Simulation summary

Task: estimate the PBEsol result for a sheet of HfTiSe6.
Answer: E_form -0.93 eV atom⁻¹